First-principles data

BaGaF5 in P212121 was studied in r2SCAN (remark: signs depend on the cell's orientation), where its piezoelectric stress constant (e14) equals 0.14 C/m², its piezoelectric stress constant (e25) equals -0.04 C/m² and its piezoelectric stress constant (e36) equals 0.11 C/m².
Within r2SCAN, CaAl2SiO6 in No. 5 (remark: signs depend on the cell's orientation) is found to have a piezoelectric stress constant (e14) of 0.10 C/m², a piezoelectric stress constant (e16) of -0.09 C/m², a piezoelectric stress constant (e21) of 0.15 C/m², a piezoelectric stress constant (e22) of 0.07 C/m², a piezoelectric stress constant (e23) of -0.14 C/m² and a piezoelectric stress constant (e25) of 0.07 C/m².
wurtzite CoO in P63mc was studied in r2SCAN+U and HSE06 (remark: signs depend on the cell's orientation), where its piezoelectric stress constant (e15) equals -0.27 C/m², its piezoelectric stress constant (e31) equals -0.35 C/m² and its piezoelectric stress constant (e33) equals 0.77 C/m².
Within r2SCAN+rVV10 and r2SCAN, Ag2SiTe2Se in No. 36 (remark: signs depend on the cell's orientation) is found to have a piezoelectric stress constant (e15) of -0.13 C/m², a piezoelectric stress constant (e24) of -0.06 C/m², a piezoelectric stress constant (e31) of -0.04 C/m², a piezoelectric stress constant (e32) of -0.16 C/m² and a piezoelectric stress constant (e33) of -0.19 C/m².
YAgMgF6 in P42nm was studied in r2SCAN (remark: signs depend on the cell's orientation), where its piezoelectric stress constant (e15) equals -0.04 C/m², its piezoelectric stress constant (e31) equals -0.06 C/m² and its piezoelectric stress constant (e33) equals 0.13 C/m².
MgTiNi2Sb2 in No. 122 was studied in r2SCAN (remark: signs depend on the cell's orientation), where its piezoelectric stress constant (e14) equals -0.16 C/m² and its piezoelectric stress constant (e36) equals -0.14 C/m².
magnesium telluride (MgTe) in No. 160 was studied in r2SCAN+rVV10 and r2SCAN (remark: signs depend on the cell's orientation), where its piezoelectric stress constant (e15) equals -0.10 C/m², its piezoelectric stress constant (e22) equals 0.04 C/m², its piezoelectric stress constant (e31) equals -0.11 C/m² and its piezoelectric stress constant (e33) equals 0.24 C/m².
Within r2SCAN, Sr4Zr4O11 in No. 6 (remark: signs depend on the cell's orientation) is found to have a piezoelectric stress constant (e31) of 0.37 C/m², a piezoelectric stress constant (e32) of -0.08 C/m², a piezoelectric stress constant (e33) of 1.04 C/m² and a piezoelectric stress constant (e35) of -0.79 C/m².
Within r2SCAN, YAgS2 in P-421m (remark: signs depend on the cell's orientation) is found to have a piezoelectric stress constant (e14) of 0.10 C/m² and a piezoelectric stress constant (e36) of -0.30 C/m².
BaAg2GeSe2S2 in No. 5 was studied in r2SCAN+rVV10 and r2SCAN (remark: signs depend on the cell's orientation), where its piezoelectric stress constant (e14) equals -0.02 C/m², its piezoelectric stress constant (e16) equals -0.04 C/m², its piezoelectric stress constant (e21) equals -0.21 C/m², its piezoelectric stress constant (e22) equals 0.03 C/m², its piezoelectric stress constant (e23) equals 0.09 C/m² and its piezoelectric stress constant (e25) equals -0.05 C/m².
Within r2SCAN and HSE06, Zn3MnS4 in No. 156 (remark: signs depend on the cell's orientation) is found to have a piezoelectric stress constant (e15) of 0.12 C/m², a piezoelectric stress constant (e22) of -0.02 C/m², a piezoelectric stress constant (e31) of 0.13 C/m² and a piezoelectric stress constant (e33) of -0.17 C/m².
B3AsO6 in C2 was studied in r2SCAN (remark: signs depend on the cell's orientation), where its piezoelectric stress constant (e14) equals 0.37 C/m², its piezoelectric stress constant (e16) equals -0.67 C/m², its piezoelectric stress constant (e21) equals -0.54 C/m², its piezoelectric stress constant (e22) equals -0.40 C/m², its piezoelectric stress constant (e23) equals -0.33 C/m² and its piezoelectric stress constant (e25) equals 0.12 C/m².
Ba12Cl5F19 in P-62m was studied in r2SCAN (remark: signs depend on the cell's orientation), where its piezoelectric stress constant (e11) equals 0.08 C/m².
cobalt arsenide sulfide (CoAsS) in No. 198 was studied in r2SCAN (remark: signs depend on the cell's orientation), where its piezoelectric stress constant (e14) equals -0.13 C/m².
Within r2SCAN, BaB2S4 in Cc (remark: signs depend on the cell's orientation) is found to have a piezoelectric stress constant (e11) of 0.00 C/m², a piezoelectric stress constant (e12) of -0.24 C/m², a piezoelectric stress constant (e13) of 0.01 C/m², a piezoelectric stress constant (e15) of 0.15 C/m², a piezoelectric stress constant (e24) of -0.04 C/m² and a piezoelectric stress constant (e26) of -0.29 C/m².
Mn3SiS2F6 in No. 5 was studied in r2SCAN+U and HSE06 (remark: signs depend on the cell's orientation), where its piezoelectric stress constant (e34) equals -0.20 C/m² and its piezoelectric stress constant (e36) equals 0.10 C/m².